DFT results

Task: estimate the LAK ΔSCF on r2SCAN geometries result for an O atom (neighbours In at 2.07 Å (which has 6 O), In at 2.07 Å (5 O), In at 2.11 Å (6 O)) in a-In-Ga-O (cation ratio In:Ga = 3:1) (defect-free, quenched sample 4) (remark: not checked against measurements; a learned potential made the glass).
Answer: O 1s binding energy relative to the average for oxygen in the defect-free film -0.35 eV

Q: What does r²SCAN give for the carbon-carbon pair (C_O–C_O) in β-Ga2O3 (charge -2, on the O site with 3 Ga at 1.84 to 1.94 Å) (remark: such values missed their lab check, which had only other elements)?
A: The initial-state Ga 2p core-level binding-energy shift relative to the perfect crystal, averaged over 4 atoms 2.3 Å from the defect center is -1.25 eV and the initial-state Ga 2p core-level binding-energy shift relative to the perfect crystal, averaged over 2 atoms 2.4 Å from the defect center is -0.92 eV.

Q: What does PBEsol give for the band of the symmetric Si-H stretch of SiH2 bonded to Si (one mode per cell) at the reacting site after the step Si2H6(g) → Si2H5* + H* (at the two atoms of one dimer (bare Si and bare Ge)) on clean Si(001)-2×1 (2.4 nm² cell) (remark: not checked against measurements; the product may have lower forms; rough, from few k-points)?
A: The IR intensity per cell summed over both in-plane directions is 9.0 km/mol.

Task: estimate the r2SCAN+rVV10 result for a free-standing (001) film of 6 cation layers cut from polar orthorhombic (Pca21) HfO2 (polar axis c, with 1 × (OH⁻ added on the positive face and H⁺ added on the negative face) per 26 Å² cell) (remark: not checked against measurements; sensitive to the arrangement of H; the k-mesh can miss a band edge).
Answer: bulk-referenced electron affinity (positive polarization face) 1.92 eV and bulk-referenced electron affinity (negative polarization face) 1.82 eV

Q: What does transition-state theory on optB88-vdW//r2SCAN+rVV10 give for the reaction MoCl5 → MoCl4* + Cl* at a full inhibitor layer of CF3COOH (bound by CF3COOH → C2OF3* + O* + ½ H2; 3.9 per nm²), less one molecule per cell, on Mo (110), bare (1.54 nm² cell, gas at 10 Pa) (remark: not checked against measurements; from a constrained structure, not a true saddle; the inhibitors move aside, over an unknown barrier; the product can fall back, so it assumes a further step that takes 1 s; with estimated vibrations)?
A: The log10 of the net rate per site in s⁻¹ at 250 °C, ignoring competing reactions is -1.0, the log10 of the net rate per site in s⁻¹ at 400 °C, ignoring competing reactions is -2.5 and the log10 of the net rate per site in s⁻¹ at 550 °C, ignoring competing reactions is -4.6.

Q: What does r²SCAN give for Mn at the Ir(111)/TiN(111) coincidence interface with Ti-terminated TiN (most stable site, one solute atom per 1.02 nm², matched at 16:13 surface cells, rotated by 13.9°, TiN strained by 0.8% and 0.8%) (remark: an idealized interface, with no sites tried inside the TiN)?
A: The smallest Mn-Ir spacing around the Mn solute is 2.69 Å, the net Bader charge of the Mn solute is 1.01 e, the μ_Hirshfeld(Mn solute) is 3.55 μ_B and the Mn solute Voronoi volume is 14.3 Å3.

Task: estimate the HSE06 result for the germanium-germanium pair (Ge_Si–Ge_Si) in alpha-quartz SiO2 (charge -1, spin 1/2, about C1 symmetry, nucleus: O with 1 Si at 1.58 Å and 1 Ge at 1.80 Å, 1.8 Å from the atom with the most spin) (remark: this charge is never the stable one).
Answer: site-projected net spin of p character (PAW sphere) 0.012 electrons

Q: What does HISS give for low-density amorphous InGaZnO4 (5.24 g/cm³) with one O atom replaced by F (at an O site originally bonded to Ga at 1.86 Å, Ga at 1.90 Å, Zn at 2.03 Å, Zn at 2.27 Å) (remark: a learned potential made the glass; not checked against measurements; one site in one model)?
A: The reaction energy ΔE for V_O (charge 0) + ½F2 → filled site (charge +1) with E_F at the conduction band minimum (negative if favourable) is -4.41 eV and the reaction energy ΔE for V_O (charge +2) + ½F2 → filled site (charge +1) with E_F at the conduction band minimum (negative if favourable) is -4.46 eV.

Q: What does r2SCAN on r2SCAN+rVV10 geometries give for a surface Ti atom (bonded to 5 N, and to N of the adsorbate; 0.1 Å below the adsorbate-free surface's top heavy atom) beside intact adsorbed 1,2,4-triazole on clean (100) surface of TiN (coverage 0.86 per nm²)?
A: The ground-state partial charge on Ti from Bader analysis is 1.86 e and the atoms-in-molecules (AIM) charge on Ti with the core vacancy present and its charge counted is 1.49 e.

Q: What does PBEsol give for Cl-segregated Mo(110)/wz-AlN(000-1) coincidence interface, N-terminated (one solute atom per 0.84 nm², matched at 6:5 surface cells, rotated by 19.5°, AlN strained by 1.4% and -0.6%) (remark: the same calculation in r2SCAN missed its lab check; an idealized interface, with no sites tried inside the AlN)?
A: The Rice-Wang strengthening energy per solute atom (positive = strengthening, negative = embrittling), solute remaining on the Mo surface is -3.22 eV.

Q: What does HSE06 give for Cl on O's site next to interstitial H in monoclinic ZrO2 (P21/c) (in its lowest form at each charge) (remark: the supercell may bias an open shell's anisotropy; not checked against measurements)?
A: The (0/-1) charge transition level above the VBM at -1.5% hydrostatic volume change is 5.002 eV, the (0/-1) charge transition level above the VBM at +1.5% hydrostatic volume change is 4.933 eV, the defect level E(0/-1) − E_v, (001) biaxial strain of -2% is 5.094 eV, the defect level E(0/-1) − E_v, (001) biaxial strain of +2% is 4.889 eV, the CTL (0/-1) referenced to the valence band edge at -1% strain, uniaxial loading along [100] is 5.011 eV and the CTL (0/-1) referenced to the valence band edge at +1% strain, uniaxial loading along [100] is 4.910 eV.

Q: What does PBE0-D3(BJ)//ωB97X-D3(BJ) give for the vapor-phase elimination of atomic O from AsOF2 to give AsF2 (remark: not checked against measurements)?
A: The bond dissociation energy (BDE) at 0 K is 3.36 eV.

Task: estimate the DD-r2SCAN + one-dimensional multiphonon theory with HSE06 coupling result for interstitial nitrogen in wurtzite ZnO (net spin 2 μB at charge +1 and 1 μB at charge 0) (remark: from an extrapolated curve; other routes probably dominate; such values missed their lab check badly, and real capture can be far faster).
Answer: direct multiphonon-emission cross section for conduction-band electron capture at 300 K, q = +1 2.8e-17 cm²

Q: What does PBE0-D3(BJ)//ωB97X-D3(BJ) give for the protolytic cleavage of a ligand from WCl6 by HN(CH3)2 yielding W(N(CH3)2)Cl5 and HCl in the gas phase (remark: the same calculation in ωB97M-V missed its lab check on activation energies)?
A: The enthalpy of the singlet transition state relative to the separated reactants at 298 K is 65.1 kJ/mol.

Task: estimate the PBEsol on HSE06 geometries result for the aluminum-hydrogen pair (Al_Si–H_i) in beta-Si3N4 (P63/m) (charge -1, spin 1/2, about Cs symmetry, nucleus: H with 3 N at 2.37 to 2.51 Å, 1 Al at 2.59 Å and 1 Si at 2.71 Å, part of the defect and with the most spin) (remark: this charge is never the stable one).
Answer: ¹H isotropic hyperfine coupling constant 1227 MHz, ¹H dipolar hyperfine coupling T (A∥ = a_iso + 2T) 1.00 MHz and ∫(ρ↑ − ρ↓) dV over the atom's Voronoi cell 0.751 electrons

Q: What does rev-vdW-DF2 give for the reaction Ru(chd)(CO)3* + O* → Ru(cyclo[CH2CHCHCHCHCH])(CO)3* + OH* on Ru(10-11) (chd: 1,3-cyclohexadiene) (remark: a lower path, on which other bonds change too, may exist)?
A: The transition-state C–H bond length for the bond being broken is 1.53 Å, the r(H···O) of the newly forming bond in the transition structure is 1.15 Å, the magnitude of the TS imaginary frequency with the slab atoms held fixed is 1148 cm⁻¹, the net QTAIM charge on the adsorbate in the transition state is -1.99 e and the ZPE correction to the forward barrier is -0.16 eV.

Q: What does r2SCAN + spin-orbit coupling give for AuLa2 (Pnma) (r2SCAN structure, axes b < a < c)?
A: The Fermi velocity averaged over the Fermi surface is 3.09 ×10⁵ m/s.

Task: estimate the r2SCAN+rVV10 result for the reaction O-H* + HfCl4 → O-HfCl3* + HCl (first ligand exchange) on hydroxylated bixbyite Y2O3(111) with 3.1×10¹⁴ cm⁻² bridging OH groups (1.94 nm² cell) (remark: other bonds change too).
Answer: change in zero-point energy from the separated reactants to the separated products -0.10 eV

Q: What does HSE06 on r2SCAN geometries give for an In atom (neighbours O at 2.10, 2.12, 2.16, 2.19, 2.20 and 2.23 Å; nearest metal Ga at 2.92 Å; 4.33 Å from the defect) at an O vacancy (charge +1; the missing O was bonded to 1 In and 2 Ga; nearest metals In at 1.7 Å, Ga at 2.0 Å, Ga at 2.0 Å, Ga at 3.6 Å and Ga at 3.8 Å) in amorphous In-Ga-Zn oxide (In:Ga:Zn = 1:2:1) (remark: a learned potential made the glass; this form is never the stable one in HSE06)?
A: The N_s↑ − N_s↓ in the atom's PAW sphere is 0.002 electrons, the spin-up minus spin-down p occupancy of the atom's PAW sphere is -0.001 electrons and the local d spin magnetization in the PAW sphere is 0.001 electrons.

Q: What does PBEsol on r2SCAN geometries give for silver on a tantalum site at a coherent twin boundary (CTB) on (112) in Ta (Im-3m) (after sliding sideways from the ideal structure) (remark: not checked against measurements)?
A: The ΔE_seg (site adjacent to the fault plane, nearest position, negative = segregation favored) is -0.042 eV.

Q: What does LDA on r2SCAN+rVV10 geometries give for a free-standing rock-salt (Fm-3m) MgO(210) slab with 16 cation layers (2×1 cell, with 4 H2O taken up on each face per 39 Å² cell) (remark: the same calculation in r2SCAN+rVV10 missed its lab check)?
A: The surface formation energy (mean of both faces, relative to the crystal and free H2O at 0 K) is -1.00 J/m² and the ΔE per adsorbed H2O with respect to the clean film (negative when adsorption is favored) is -1.798 eV.

Task: estimate the ωB97M-V//ωB97X-D3(BJ) result for the gas-phase reaction Zr(N(CH3)2)4 + SiH3NHSiH3 → Zr(N(SiH3)2)(N(CH3)2)3 + HN(CH3)2 (second reactant: a molecular model of an imide bridge; surface modeled: silicon nitride) (remark: not checked against measurements).
Answer: molar reaction enthalpy Δ_rH at T = 298 K -33.1 kJ/mol, Δ_rG(100 °C, 1 bar) -26.4 kJ/mol, Δ_rG(200 °C, 1 bar) -25.5 kJ/mol, Δ_rG(300 °C, 1 bar) -24.6 kJ/mol and Δ_rG(400 °C, 1 bar) -23.9 kJ/mol

Q: What does ωB97M-V/SMD//B3LYP-D4 with no outer waters give for aqueous [RuF(OH)4(H2O)]⁻ (octahedral, triplet)?
A: The IAO-derived charge on the ruthenium atom is 1.70 e, the F ligand charge (IAO) is -0.68 e, the mean IAO partial charge on the OH ligands is -0.54 e, the q_IAO(H2O ligand) is 0.16 e, the highest IAO charge on any H atom is 0.438 e and the spin density condensed to the ruthenium atom is 1.64.

Task: estimate the transition-state theory on rev-vdW-DF2//r2SCAN+rVV10 (no better than guessing on published processes) result for the initial uptake of tricarbonyl(1,3-cyclohexadiene)ruthenium after the inhibitor bis(dimethylamino)dimethylsilane (100 Pa; a full layer wherever it stays) on bare Cu(111) versus methylated amorphous SiO2 (a model of SiOCH), with 2.8 Si-CH3 and 1.4 OH per nm² (precursor at 10 Pa) (remark: this method missed its lab check on sticking probabilities; first steps on ideal surfaces, not a film's selectivity; one patch of a glass that a learned potential made; the limits are for a further step that takes 1 s or no time; the slab may have a lower form; this approach missed its lab check on selectivity; uptake on SiOCH may be too high).
Answer: log10 uptake-rate ratio, Cu(111) over SiOCH, at 150 °C (lower bound) 18.8, log10 uptake-rate ratio, Cu(111) over SiOCH, at 250 °C (lower bound) 13.1, log10 uptake-rate ratio, Cu(111) over SiOCH, at 350 °C (lower bound) 9.2, log10(uptake rate on Cu(111) / uptake rate on SiOCH) at 150 °C, upper limit 22.0, log10(uptake rate on Cu(111) / uptake rate on SiOCH) at 250 °C, upper limit 18.7 and log10(uptake rate on Cu(111) / uptake rate on SiOCH) at 350 °C, upper limit 16.3